{"compound": "adsorbed Y monomer on the clean (001) surface of beta-Mo2N", "method": "transition-state theory on RPBE with rev-vdW-DF2's prefactor", "remark": "the same calculation in r2SCAN+rVV10 missed its lab check on barriers", "rate per path of hopping in the easiest direction (25 °C) [s⁻¹]": 66, "rate per path of hopping in the easiest direction (100 °C) [s⁻¹]": 7800, "rate per path of hopping in the easiest direction (250 °C) [s⁻¹]": 1.8e+06, "rate per path of hopping in the easiest direction (400 °C) [s⁻¹]": 3.7e+07}
{"compound": "Sr-Zr co-doped wurtzite GaN with 25% Sr and 25% Zr on the cation sites", "system": "stress-free, one quasi-random Ga24Sr12Zr12N48 cell", "method": "HSE06 on r²SCAN+rVV10 geometries", "remark": "this method missed its lab check", "computed band gap (counting any defect levels) [eV]": 2.3}
{"compound": "gaseous La(NH2)(OiPr)2⁺", "system": "doublet, cation of: amidodiisopropoxolanthanum", "method": "ωB97X-D3(BJ)", "zero-point energy [eV]": 5.963}
{"compound": "decomposition of adsorbed SiI2N(C(CH3)(NCH(CH3)2))(CH(CH3)2) to adsorbed SiIN(C(CH3)(NCH(CH3)2))(CH(CH3)2) and an adsorbed iodine atom on the Co/Si-terminated (110) surface of CoSi2", "method": "harmonic transition-state theory on RPBE//rev-vdW-DF2", "remark": "the saddle has no imaginary mode on a rigid slab", "log10 of the forward rate constant in s⁻¹ (200 °C)": 8.3, "log10 of the forward rate constant in s⁻¹ (300 °C)": 9.1, "log10 of the forward rate constant in s⁻¹ (400 °C)": 9.6, "log10 of the backward rate constant in s⁻¹ (300 °C, per site at unit coverages)": 6.1}
{"compound": "Pt adatom on Ir(100)", "method": "PBEsol", "remark": "the same calculation in r2SCAN+rVV10 missed its lab check on metal adatoms", "adsorption energy from the free atom (negative if bound) [eV]": -6.412}
{"compound": "magnesium and germanium co-doped AlN, hexagonal BN-like polymorph with planarity enforced, 4.17% and 4.17% of cation sites respectively", "system": "stress-free, one quasi-random Al44Mg2Ge2N48 cell", "method": "r2SCAN", "remark": "not checked against measurements", "energy relative to the wurtzite phase [meV per formula unit]": 238.0}
{"compound": "monoclinic HfO2", "space_group": "P21/c", "system": "La on Hf's site next to Si on Hf's site, charge -1, C1 symmetry", "method": "r2SCAN", "remark": "the structure may be metastable in r2SCAN", "mean distance from Si to 3 O neighbours (for the defect's Si) [Å]": 1.652, "net spin moment [μB]": 0}
{"compound": "clean anatase (101) face of TiO2", "system": "reaction SiH2Cl2 → SiH2Cl* + Cl* (dissociative adsorption), 1.16 nm² cell", "method": "transition-state theory on HSE06-D3(BJ)//r²SCAN+rVV10", "remark": "r2SCAN+rVV10 missed its lab check on barriers; other bonds change too", "log10 of the rate constant of crossing the barrier in s⁻¹ (from the adsorbed state, 100 °C)": 8.8, "log10 of the rate constant of crossing the barrier in s⁻¹ (from the adsorbed state, 200 °C)": 9.6, "log10 of the rate constant of crossing the barrier in s⁻¹ (from the adsorbed state, 300 °C)": 10.1, "log10 of the rate constant of crossing the barrier in s⁻¹ (from the adsorbed state, 400 °C)": 10.4}
{"compound": "(111) face of bare rhodium", "system": "ordered monolayer of the carboxylic acid C7HF5O2 (R-COOH → RCOO* + ½ H2, R = pentafluorophenyl), 2.68 molecules per nm², 1 per cell", "method": "r²SCAN+rVV10 on rev-vdW-DF2 geometries", "remark": "this kind of calculation missed its lab check; such changes were mostly too negative", "change in work function on coating [eV]": 0.10}
{"compound": "zb-GaN:Zn,Sn with Zn on 25% and Sn on 25% of cation sites", "system": "stress-free, one quasi-random Ga24Zn12Sn12N48 cell", "method": "r²SCAN+rVV10", "effective coordination number of N": 3.9, "mean bond length of N [Å]": 1.997}
{"compound": "wurtzite AlN", "system": "substitutional nickel impurity at the aluminum site, charge +1, spin 1, about C3v symmetry, nucleus: Al with 4 N at 1.88 to 1.90 Å, 3.14 Å from the atom with the most spin, mean of 6 alike", "method": "DD-PBE0 on HSE06 geometries", "remark": "may be spin-contaminated; the sign means little, as η is near 1", "quadrupole coupling eQVzz/h of ²⁷Al [MHz]": 2.47}
{"compound": "amorphous GaZnO_x (Ga/Zn = 1/1)", "system": "O atom (bonded to 3 Ga; 3.90 Å from the defect) at interstitial H (charge -1; as a hydroxyl; nearest metals Zn at 2.4 Å, Ga at 2.4 Å, Zn at 2.4 Å, Zn at 2.6 Å and Ga at 3.2 Å)", "method": "r2SCAN", "remark": "not checked against measurements; a learned potential made the glass; metals trap two of the electrons; includes a lasting rearrangement of the glass; without the cell's charged background, about 0.2 eV higher per unit of positive charge; with the core hole its sign may differ", "initial-state O 1s binding-energy shift (relative to its element's mean in the defect-free film) [eV]": 0.29, "initial-state O 1s binding-energy shift (relative to the same atom without the defect) [eV]": 0.08}
{"compound": "the reaction SiH2I2* → SiH2I* + I* on Co/Si-terminated CoSi(100) precovered with 4.3 PF3 per nm²", "system": "1.17 nm² cell", "method": "RPBE//rev-vdW-DF2", "remark": "not checked against measurements", "reaction energy (each species adsorbed separately) [eV]": -0.10}
{"compound": "reaction Al(CH3CH(CH2)CH3)2Cl* → Al(CH3CH(CH2)CH3)Cl* + CH3CH(CH2)CH3* on Al/Cu-terminated η2-CuAl(001) (axes b < c < a)", "method": "r²SCAN+rVV10//rev-vdW-DF2", "remark": "the same calculation in rev-vdW-DF2 missed its lab check; no saddle was found on the path", "energy of the proposed path's top above the adsorbed reactant [eV]": 0.16, "energy of the proposed path's top relative to the gas-phase reactant [eV]": -1.91}
{"compound": "dissociative electron ionisation of isolated TeCl(NiPr2) (products: TeCl, rearranged NiPr2⁺, 2 e⁻)", "method": "B2GP-PLYP-D3(BJ)//ωB97X-D3(BJ)", "remark": "not checked against measurements", "thermochemical threshold energy at 0 K [eV]": 6.65}
{"compound": "acetic acid adsorbed on bare Ge(111), with adatoms and rest atoms (2×2)", "system": "coverage 0.60 per nm², intact", "method": "RPBE-D3//r²SCAN+rVV10", "remark": "the same calculation in r2SCAN+rVV10 missed its lab check; at best metastable, as a reacted form is lower in r2SCAN+rVV10", "adsorption energy (negative if bound) [eV]": -0.36}
{"compound": "reaction of adsorbed H2 with adsorbed Cl to give adsorbed HCl and adsorbed H on the Al-terminated (10-11) surface of Ni2Al3", "method": "rev-vdW-DF2", "H-H distance in the transition state (breaking bond) [Å]": 1.30, "H-Cl distance in the transition state (forming bond) [Å]": 1.41, "magnitude of the transition state's imaginary frequency (rigid slab) [cm-1]": 59, "net Bader charge on the adsorbate in the transition state [e]": -0.81, "zero-point correction to the forward barrier [eV]": 0.03}
{"compound": "Mo1 Si2", "space_group": "I4/mmm", "system": "freestanding (101) thin film (t = 0.59 nm), 6 atomic layers, both faces Si-terminated and cut 0.99 Å above the next Mo layer, with 7.4 N atoms/nm² adsorbed in an ordered layer on the top face, 300 K, current along [1-1-1]", "method": "PBEsol on rescaled r²SCAN geometries", "remark": "not checked against measurements; partly reconstructed from the ideal cut; functionals differ widely on its moments", "ballistic conductance per width (Fermi level shifted by -0.2 eV) [G₀/nm]": 3.63, "ballistic conductance per width (Fermi level shifted by -0.1 eV) [G₀/nm]": 3.36, "ballistic conductance per width (Fermi level shifted by +0.1 eV) [G₀/nm]": 3.74, "ballistic conductance per width (Fermi level shifted by +0.2 eV) [G₀/nm]": 3.72}
{"compound": "ferroelectric LiNbO3", "system": "interstitial iron", "method": "r²SCAN with HSE06 band edges", "remark": "a lower state may be missing; less sure for a partly filled d or f shell; a charge may not be stable; an unsure finite-size correction; the carriers may be the host's own; the host's gap is unsure; the guest may have taken a host atom's site", "transition level above valence band (+6/+5) [eV]": 0.16, "transition level below conduction band (+6/+5) [eV]": 4.87}
{"compound": "oxygen-vacancy–hydrogen complex near the interface of o-Hf0.5Zr0.5O2(100) grown on a-SiO2", "system": "3.0 Å into the orthorhombic Hf0.5Zr0.5O2 from interface 1", "method": "HISS", "remark": "one site in one model; a nearby site is lower; a lower state of another sort isn't counted; the passivant doesn't stay bonded at the defect; not checked against measurements", "binding energy (positive if bound) relative to a free H atom (charge +2 before and after) [eV]": 0.85}
{"compound": "oxidation of edge-site SiH-H at its Si-H bond on a Si₁₀ cage cluster capped with H (a model of the silicon (100) surface) by H2O2 in the presence of NH3 in water", "system": "3 further explicit waters, etchant at 1 mol/L, its parts already together, multistep oxidation", "method": "ωB97M-V/SMD//B3LYP-D4", "remark": "this method missed its lab check; the change with temperature is unreliable; probably too high, as this functional overestimates saddles with a long O-O bond", "Gibbs energy barrier at 80 °C (largest rise from the reactants or any minimum reached first) [kJ/mol]": 119.7, "log10 of the Eyring rate per bond in s⁻¹ (80 °C, 1 mol/L of preassociated etchant)": -4.8}
{"compound": "conversion of adsorbed HCHO to adsorbed CH2 plus adsorbed oxygen on Ru(0001) covered beforehand by 2.9 TMM per nm²", "system": "1.02 nm² cell, tmm: trimethylenemethane", "method": "rev-vdW-DF2", "remark": "not checked against measurements", "reaction energy (each species adsorbed separately) [eV]": -0.91}
{"compound": "t-ZrO2:Ca (P42/nmc) with 6.25% Ca on the cation sublattice and 3.12% charge-compensating V_O on the O sublattice", "system": "clamped to the polar phase's (001) plane at 0% biaxial strain, in its own lowest orientation, one quasi-random Zr30Ca2O62 cell", "method": "r2SCAN", "remark": "the same calculation in r2SCAN+rVV10 missed its lab check; the tetragonal cell is distorted, and is tetragonal only on average", "mean static permittivity (at fixed strain)": 33.1, "static permittivity normal to the film (at fixed strain, with its fourfold axis along the film's normal)": 30.0, "lowest principal static permittivity (at fixed strain)": 28.0, "middle principal static permittivity (at fixed strain)": 31.7, "highest principal static permittivity (at fixed strain)": 39.7}
{"compound": "Ge–Si bond-breaking reaction in the etching of SiGe by aqueous HF2⁻ with NH4⁺, modeled by the GeH2(OH)-SiH3 cluster", "system": "3 further explicit waters, etchant at 1 mol/L, its parts already together, direct path with no adduct", "method": "LC-ωPBE-D3(BJ)/SMD//B3LYP-D4", "remark": "this method missed its lab check", "Gibbs energy of the reactant complex relative to the separated reactants (25 °C) [kJ/mol]": 21.7, "Gibbs energy of the transition state relative to the separated reactants (Ge-F forms, Ge-Si breaks and H transfer, 25 °C) [kJ/mol]": 162.8, "Gibbs energy of the product complex relative to the separated reactants (25 °C) [kJ/mol]": -6.8}
{"compound": "oxygen interstitial close to the amorphous ZrO2/amorphous SiO2 interface", "system": "0.8 Å into the amorphous ZrO2 from interface 1, bonded to 2 O at charge +2, bonded to 3 Zr at charge -2", "method": "HSE06", "remark": "one site in one model; a metastable level; the defect moves or rebonds away from this site; its depth differs with its charge; this method missed its lab check; includes rebonding", "vertical level above valence band of amorphous ZrO2 (charge +1 to 0) [eV]": 2.73, "relaxation energy after the vertical transition (charge +1 to 0) [eV]": 1.65, "mass-weighted displacement ΔQ between the charge states (+1/0) [amu^½ Å]": 13.8}
{"compound": "clean Cu2O(111)", "system": "recoil ejection of Cu from the surface, kick along the outward normal to the Cu atom, which has 1 Cu-O bond to the surface and lies 1.23 Å below the highest atom, 1.24 nm² cell at 0 K", "method": "PBEsol on r²SCAN geometries", "remark": "not checked against measurements", "frozen-atom removal energy (to take neutral Cu far away with every atom frozen) [eV]": 3.80}
{"compound": "Ta", "space_group": "Im-3m", "system": "free-standing 2.96 nm thick (111) film, 31 atomic layers, 300 K, current along [10-1], by projection on atomic spheres", "method": "r2SCAN", "remark": "magnetic here, unlike the bulk, perhaps spuriously; functionals differ widely on its moments", "share of the ballistic conductance (layer 7 from the top) [%]": 3.7, "share of the ballistic conductance (layer 8 from the top) [%]": 3.4, "share of the ballistic conductance (layer 9 from the top) [%]": 3.4, "share of the ballistic conductance (layer 10 from the top) [%]": 3.6, "share of the ballistic conductance (layer 11 from the top) [%]": 3.6, "share of the ballistic conductance (layer 12 from the top) [%]": 3.7}
{"compound": "polar orthorhombic (Pca21) HfO2 with Y on 6.25% of the cation sites and compensating vacancies on 1.56% of the O sites", "system": "clamped to the polar phase's (001) plane at -3% biaxial strain, in its own lowest orientation, one quasi-random Hf30Y2O63 cell", "method": "r2SCAN", "remark": "not checked against measurements", "energy relative to the polar Pca21 film [meV per formula unit]": -61.5}
{"compound": "amorphous SiO2 with a surface OH density of 4.1 nm⁻²", "system": "reaction O-H* + SiI4 → O-SiI3* + HI (first ligand exchange), 1.45 nm² cell", "method": "r²SCAN+rVV10", "remark": "one patch of a glass that a learned potential made", "highest occupied level of the slab (after the step, with any gaseous product gone, relative to vacuum) [eV]": -6.91, "lowest unoccupied level of the slab (after the step, with any gaseous product gone, relative to vacuum) [eV]": -2.85, "change in the cell's outward dipole (after the step, with any gaseous product gone, from the surface before the step) [e Å]": -0.03}
{"compound": "SiHI2/NiSi(111) adsorption system (Ni/Si-terminated, 1.7 CH2CHCH2/nm² preadsorbed)", "system": "1.16 nm² cell", "method": "r²SCAN+rVV10//rev-vdW-DF2", "remark": "the same calculation in rev-vdW-DF2 missed its lab check on clean surfaces; an adsorbed state may be short-lived", "formation energy (against HI(g), SiH4(g) and H2(g)) [eV]": -2.86, "change in adsorption energy from the clean surface (positive if weaker) [eV]": 0.07}
{"compound": "entrance-channel complex of the gas-phase PtCl2(CO)2 + CH3SH → Pt(CH3S)Cl(CO)2 + HCl protolysis", "system": "singlet", "method": "ωB97X-D3(BJ)", "H-Cl distance (bond that the reaction forms) [Å]": 3.33, "H-Cl Mayer bond order (bond that the reaction forms)": 0.00}
{"compound": "the reaction SiH3CH3* → SiH2CH3* + H* on Si-terminated Mo3Si(110) precovered with 7.4 CH3 per nm²", "system": "1.35 nm² cell", "method": "r²SCAN+rVV10//rev-vdW-DF2", "remark": "not checked against measurements; the layer rearranges into a higher form than its reference, and a lower one may exist; the layer rearranges into a lower form than its reference; the layer has a lower arrangement that the search missed", "reaction energy (each species adsorbed separately) [eV]": -0.40}